First-principles data

Task: estimate the r2SCAN+rVV10 result for the removal of one surface atom as AlBr(g) on initially unpassivated aluminum (111) surface with bromine adsorbed to an areal density of 4.8 atoms/nm² (0.83 nm² cell) (remark: not checked against measurements; a rebuilt layer, which a real surface needn't reach; an upper bound).
Answer: lowest removal energy found among the sites, with any ligands supplied by the surface 2.27 eV

Q: What does PBEsol on HSE06 geometries give for the Fe-vacancy pair (FeGa–VN) in hexagonal gallium nitride (charge 0, spin 2, about Cs symmetry, nucleus: Ga with 4 N at 1.95 Å, 3.22 Å from the atom with the most spin) (remark: the isotropic part lacks core polarization)?
A: The isotropic hyperfine parameter a(⁶⁹Ga) is 14.6 MHz and the anisotropic part (A∥ − a_iso)/2 of the ⁶⁹Ga hyperfine interaction is 1.35 MHz.

Q: What does transition-state theory on optB88-vdW//r2SCAN+rVV10 give for the reaction C3H7O* → C3H6O + H* at a full inhibitor layer of isopropanol (bound by iPrOH → C3H7O* + ½ H2; 3.8 per nm²) on bare ruthenium(0001) (1.57 nm² cell) (remark: r2SCAN+rVV10 missed its lab check on layers' densities and losses; a higher saddle may lie on the way; the loss may only thin the layer)?
A: The log10 of the net turnover frequency in s⁻¹ at 150 °C, neglecting competing reactions is 4.2, the log10 of the net turnover frequency in s⁻¹ at 250 °C, neglecting competing reactions is 5.9, the log10 of the net turnover frequency in s⁻¹ at 350 °C, neglecting competing reactions is 7.1 and the log10 of the net turnover frequency in s⁻¹ at 450 °C, neglecting competing reactions is 8.0.

Task: estimate the RPBE//rev-vdW-DF2 result for zirconium triiodide (P63/mcm, no. 193) (remark: not checked against measurements; has imaginary modes).
Answer: E_f (from solid Zr and I₂ gas) -0.96 eV atom⁻¹

Q: What does rev-vdW-DF2 on r2SCAN+rVV10 geometries give for one CO2 molecule in amorphous silicon oxycarbide with 9% C and no H (modelled as Si42C10O64) (at one cell's lowest site, centred 2.9 Å from the nearest atom of the undisturbed glass, closest contact C to O 2.88 Å) (remark: not checked against measurements; the glass is a bond-switching model; for the intact gas, which may also react with the glass)?
A: The solution energy (relative to the free gas, negative if bound) is -0.46 eV.

Q: What does ωB97M-V/SMD//B3LYP-D4 give for TS2 for cleavage of the Hf–O bond of the HfO2 model cluster Hf(OH)3-OHf(OH)3 by H3PO4 in water (3 further explicit waters, etchant at 1 mol/L, a path on which the metal first binds the new group; at this point: Hf-O breaks)?
A: The Wiberg bond index of the Hf–O bond to the leaving group is 0.04, the intrinsic atomic orbital partial charge on the central hafnium atom is 1.83 e and the IAO charge on the leaving O is -0.87 e.

Q: What does B2GP-PLYP-D3(BJ)//ωB97X-D3(BJ) give for the gas-phase dissociative electron attachment e⁻ + GaCl3(OMe2) → GaCl2(OMe2)⁻ (as loosely held pieces) + Cl (remark: not checked against measurements)?
A: The reaction threshold energy from thermochemistry at 0 K is 1.92 eV.

Q: What does r2SCAN+rVV10//rev-vdW-DF2 give for Ti(NH2)F2* → TiF2* + NH2* on N/Ti-terminated TiN(100) (remark: this method puts whole depositions too far uphill)?
A: The ΔE_r (each adsorbed species calculated separately) is 1.07 eV.

Q: What does PW6B95-D3(BJ)//ωB97X-D3(BJ) give for the product complex of the gas-phase ligand exchange AlH(CH3)2 + AlI3 → AlH(CH3)I + Al(CH3)I2 (singlet) (remark: not checked against measurements)?
A: The H − H(separated reactants) at 298 K is -152.6 kJ/mol.

Q: What does r2SCAN give for a Ga atom (bonded to 5 O at 1.83 to 2.06 Å) in amorphous oxide with a metal composition of In:Ga:Zn = 1:3:2 (defect-free, quenched sample 5) (remark: such values missed their lab check; a learned potential made the glass; the sign means little, as η is near 1)?
A: The ⁷¹Ga NMR quadrupolar coupling parameter C_Q is 9.0 MHz and the electric field gradient asymmetry parameter is 0.97.

Task: estimate the r2SCAN with semicore states result for an O atom (bonded to 1 In, 1 Ga and 1 Zn at 1.85 to 2.07 Å) in melt-quenched amorphous InGaZnO4 (quench rate 3 K/ps) (defect-free, quenched sample 3) (remark: such values missed their lab check; a learned potential made the glass).
Answer: ¹⁷O quadrupole coupling C_Q (eQV_zz/h) 5.22 MHz

Task: estimate the LAK + Landauer transport result for the NiAl(110) (CsCl-type) / TaN(111) (rock-salt, 15 atomic layers, Ta-terminated) / NiAl(110) (CsCl-type) stack (listed from the bottom up, matched at 8:11:8 surface cells, strained by up to 2.4%, each crystal's close-packed rows turned from the last one's by 8° then 8°) (remark: the same calculation in r2SCAN missed its lab check on sharp joins of pure metals; an idealized interface; a layer is distorted or partly rebuilt; a lower structure may exist).
Answer: resistance-area product 3.44 fΩ m², mean reflection coefficient for electrons 78.0 % and ballistic Landauer conductance per unit area 0.2266 ×10¹⁵ S/m²

Q: What does LDA give for tetragonal (P42/nmc) HfO2 with Y on 6.25% of the cation sites, Sc on 6.25% of the cation sites and compensating vacancies on 3.12% of the O sites (stress-free, one quasi-random Hf28Y2Sc2O62 cell) (remark: not checked against measurements; the tetragonal cell is distorted, and is tetragonal only on average)?
A: The ⟨ε_∞⟩ is 5.07.

Task: estimate the PW6B95-D3(BJ)//ωB97X-D3(BJ) result for the precomplex for the vapor-phase conversion of HfCl4 and Si(OCH3)(OSiH3)3 into Hf(OSi(OSiH3)3)Cl3 and CH3Cl (singlet; second reactant: a molecular model of a methoxy group; surface modeled: silica) (remark: not checked against measurements).
Answer: H − H(separated reactants) at 298 K -104.7 kJ/mol

Task: estimate the scalar-relativistic Hartree-Fock result for a neutral O atom interacting with a neutral K atom in vacuum (lowest electronic state found, head-on collision, by centre-of-mass energy) (remark: not checked against measurements).
Answer: distance of closest approach r_0 at E = 1000 eV 0.3504 Å and distance of closest approach r_0 at E = 3000 eV 0.2142 Å

Task: estimate the HSE06 ΔSCF on r2SCAN+rVV10 geometries result for a surface Hf atom (bonded to 6 O, and to N of the adsorbate; 1.8 Å below the adsorbate-free surface's top heavy atom) beside the adsorbed product of the step O-Hf(NEtMe)3* → O-HfH(NEtMe)2* + MeN=CHMe (earlier: Hf(NEtMe)4 binds at O-H and loses NEtMe as HNEtMe) on hydroxylated m-HfO2(-111) with terminal and bridging OH coverages of 2.3 and 2.3 nm⁻² (coverage 0.76 per nm²) (remark: its lab check passed, but had no case like this; the product may have lower forms; less sure for a transition metal in a compound).
Answer: Hf 4f7/2 core-level shift with respect to the substrate line 0.06 eV

Task: estimate the DD-r2SCAN result for a missing Ga atom (VGa) in zinc-blende gallium arsenide (F-43m, no. 216) (in its lowest form at each charge).
Answer: relaxation volume of the defect with charge -3, electron chemical potential at the VBM -12.4 Å3, defect relaxation volume in charge state -3 at E_F = E_CBM -67.2 Å3, biaxial strain coefficient of the formation energy ((001) plane, tensile strain positive) in charge state -3, Fermi energy at the valence-band maximum 66 meV/% and strain coefficient of the formation energy for uniaxial stress along [110], tension positive, charge state q = -3, E_F = VBM 33 meV/%

Task: estimate the r2SCAN+rVV10 result for the etch step (*O)Si(OH)3 + H3PO4(g) → *OH + Si(OH)3(OPO(OH)2)(g) (H3PO4 breaking the last Si-O back bond; once the site has reacted with 1 H2O) on α-quartz SiO2(0001) surface with 9.7 geminal OH groups per nm² (1.44 nm² cell).
Answer: HOMO level of the slab before the etch step (E_vac = 0) -7.94 eV, lowest unoccupied orbital energy of the initial slab on the absolute vacuum scale -1.64 eV and change in surface-normal dipole per cell at the TS vs. the pre-reaction surface (outward positive) 0.24 e Å

Task: estimate the r2SCAN ΔSCF result for W on Hf's site next to a vacancy of Hf in HfZrO4 (Pc) (polar orthorhombic phase, Hf and Zr in alternate (001) planes, charge -2, atom: W with 7 O at 1.77 to 2.23 Å, part of the defect) (remark: such values missed their lab check, which had only other elements).
Answer: ΔE_B(W 4f) relative to W_Hf (q = +2) -0.67 eV, initial-state contribution to the W 4f core-level shift relative to substitutional W on the Hf site in charge state +2 -0.75 eV and final-state contribution to the W 4f core-level shift relative to W on the Hf site in charge state +2 0.08 eV

Task: estimate the DD-PBE0 on HSE06 geometries result for In on Al's site in alpha-Al2O3 (R-3c) (charge -1, spin 1/2, about C3 symmetry, nucleus: Al with 6 O at 1.85 to 1.99 Å, 4.84 Å from the atom with the most spin, mean of 3 alike) (remark: this charge is never the stable one).
Answer: e²qQ/h of ²⁷Al 2.43 MHz and integrated spin magnetization in the atom's Voronoi volume 0.002 electrons

Task: estimate the r2SCAN result for the fcc Cu(111) / 2 atomic planes of bcc W(110) / fcc Cu(111) junction (listed from the bottom up, matched at 9:7:9 surface cells, strained by up to 1.7%, each crystal's close-packed rows turned from the last one's by 7° then 7°, the two leads aligned) (remark: an idealized interface).
Answer: interlayer separation d (lower Cu/W) 2.25 Å and d_min(Cu–W) between the lower Cu and the W 2.62 Å

Task: estimate the a collision-limit estimate on PBE0-D3(BJ) result for the gas-phase reaction AlCl(OiPr)2 → AlCl(OiPr) + OiPr (remark: not checked against measurements).
Answer: upper-bound log10 k(p→∞) at 200 °C, with k in s⁻¹ -29.7, upper-bound log10 k(p→∞) at 300 °C, with k in s⁻¹ -21.0 and upper-bound log10 k(p→∞) at 400 °C, with k in s⁻¹ -14.8

Task: estimate the HSE06-D3(BJ)//r2SCAN+rVV10 result for the reaction SiCl4 → SiCl3* + Cl* on pristine Si0.5Ge0.5(100) with tilted dimers in a p(2×2) arrangement (1.22 nm² cell) (remark: not checked against measurements; one random arrangement of the alloy).
Answer: ΔE_r for forming the adsorbed products from the non-interacting reactants -2.19 eV

Task: estimate the ωB97X-D3(BJ) result for gaseous Re(O)Me (name: methyloxorhenium).
Answer: stockholder (Hirshfeld) charge on Re 0.35 e, stockholder (Hirshfeld) charge on O -0.27 e, net Hirshfeld charge on the Me ligand -0.08 e, Hirshfeld spin density on Re 1.90, Hirshfeld spin density on O 0.04 and Hirshfeld spin on the Me ligand 0.06

Task: estimate the RPBE result for one Cu adatom on 0.25 ML C/Ir(111) (remark: not checked against measurements; the added element's arrangement is assumed).
Answer: minimum activation energy for surface diffusion by hopping 0.761 eV

Q: What does rev-vdW-DF2 give for the reaction 11 Al(C2H5)3(g) + [RuCl4]2(g) → Ru2Al3(s) + 8 Al(C2H5)2Cl(g) + 17/2 C2H4(g) + 17/2 C2H6(g) (remark: this method missed its lab check, putting depositions too far uphill)?
A: The ΔE_elec of reaction is -14.67 eV, the Gibbs reaction energy at 200 °C, all gases at 1 bar each is -22.94 eV, the Gibbs reaction energy at 300 °C, all gases at 1 bar each is -24.58 eV and the Gibbs reaction energy at 400 °C, all gases at 1 bar each is -26.16 eV.

Task: estimate the DD-PBE0 on HSE06 geometries result for the N-P pair (NC–PC) in 4H-silicon carbide (P63mc, no. 186) (4H polytype, charge +1, spin 1/2, on the hexagonal site of C and the hexagonal site of C, about C1 symmetry, nucleus: Si with 3 C at 1.86 to 1.87 Å and 1 N at 1.88 Å, 3.14 Å from the atom with the most spin) (remark: sensitive to the k-mesh; rough, as it's sensitive to the k-mesh; the isotropic part lacks core polarization).
Answer: ²⁹Si a_iso -23.1 MHz and silicon-29 dipolar hyperfine coupling constant (A∥ − A_iso)/2 -2.45 MHz

Q: What does r2SCAN+rVV10//rev-vdW-DF2 give for HCHO* → CH2* + O* on Al/Sc-terminated Al3Sc(111) (remark: not checked against measurements)?
A: The ΔE_r (each adsorbed species calculated separately) is -2.07 eV.

Task: estimate the PBEsol ΔSCF on r2SCAN+rVV10 geometries result for a C atom (bonded to 3 H and N; one of 4 alike) of intact adsorbed SiMe2(NMe2)2 on clean Si-Co-Si trilayer-terminated CoSi2(111) (coverage 0.91 per nm²) (remark: its lab check passed, but had no case like this; the hole is probably overscreened in this small cell).
Answer: BE(C 1s) relative to the Fermi edge with single-line experimental calibration 285.85 eV

Q: What does B2GP-PLYP-D3(BJ)//ωB97X-D3(BJ) give for the gas-phase DEA channel VO(NH2)3 + e⁻ → VO(NH2)2 + NH2⁻ (remark: not checked against measurements)?
A: The reaction threshold energy from thermochemistry at 0 K is 2.81 eV.

Q: What does rev-vdW-DF2 give for SiHCl* dissociation to SiH* + Cl* at the (111) surface of nickel (remark: this method missed its lab check)?
A: The barrier height from the adsorbed reactant to the transition state is 0.11 eV.

Task: estimate the optB88-vdW//r2SCAN+rVV10 result for the reaction Ru(tmm)(CO)3 → C7H5O3Ru* + H* (by C-H scission; Ru(tmm)(CO)3 = tricarbonyl(trimethylenemethane)ruthenium) on bare Mo(110) (1.12 nm² cell) (remark: r2SCAN+rVV10 missed its lab check on barriers).
Answer: E_TS − E(separated reactants) -4.29 eV